Computed values

Task: estimate the DFT-r2SCAN result for Ni2Rh (P21/m).
Answer: magnetisation 0.80 T and spin polarisation at Fermi level -51 %

Q: What does DFT-r2SCAN give for K1 Np1 O8 S2 (P-1)?
A: The magnetisation is 0.29 T.

Task: estimate the r2SCAN+U result for Ce1 Cs3 F6 (Fm-3m).
Answer: magnetisation 0.044 T

Task: estimate the r2SCAN+U result for Cu1 La8 Mn7 O24 (P4/mmm).
Answer: magnetisation 0.64 T and spin polarisation at Fermi level 100 %

Q: What does DFT-r2SCAN give for Mn1 V1 (Pm-3m)?
A: The magnetisation is 0.095 T and the spin polarisation at Fermi level is -6 %.

Q: What does DFT-r2SCAN give for K3In3RuO8 (R-3m)?
A: The magnetisation is 0.10 T.

Task: estimate the r2SCAN+rVV10 result for Cs1 Np3 Rb2 S8 (R3m).
Answer: magnetisation 0.075 T

Task: estimate the DFT-r2SCAN result for Al2 Ba1 Sr1 (Amm2).
Answer: magnetisation 0.020 T and spin polarisation at Fermi level -7 %

Q: What does DFT-r2SCAN give for Ga2 Mo1 Ti5 (P-4m2)?
A: The magnetisation is 0.20 T and the spin polarisation at Fermi level is 18 %.

Task: estimate the r2SCAN+U result for Am3 Cr4 La1 O12 (Pm).
Answer: magnetisation 0.91 T

Q: What does DFT-r2SCAN give for As6 Ba2 Cu7 O24 (P-1)?
A: The magnetisation is 0.023 T.

Task: estimate the DFT-r2SCAN result for Co14NiGe (Amm2).
Answer: magnetisation 1.67 T and spin polarisation at Fermi level -53 %

Task: estimate the DFT-r2SCAN result for Ca1 Sr3 Zn1 (C2/m).
Answer: magnetisation 0.005 T and spin polarisation at Fermi level 9 %

Q: What does r2SCAN+U+rVV10 give for Cl6 Mn1 Tl1 V1 (C2)?
A: The magnetisation is 0.33 T.

Task: estimate the DFT-r2SCAN result for Ge1 Mn2 Ti1 (Fm-3m).
Answer: magnetisation 1.00 T and spin polarisation at Fermi level -15 %

Task: estimate the r2SCAN+U result for Ag1 Cl5 Pu1 Rb1 (C2/c).
Answer: magnetisation 0.22 T